First-principles data

| crystal | space group | system | measured | method | computed energy gap [eV] |
|---|---|---|---|---|---|
| Bi2VAlO6 | P4/mmm | - | - | HSEsol | 0.00 |
| BaAu2SiS3Se | P1 | P1 order with 50% unlike pairs | - | HSE | 1.91 |
| beta-manganese dioxide | - | - | band gap 0.26 eV (β) | PBEsol+DMFT | 1.60 |
| Ca₂OsBiO₆ | R-3, no. 148 | (0001) biaxial strain, ε = -1% | - | DFT-LDA | 0.00 |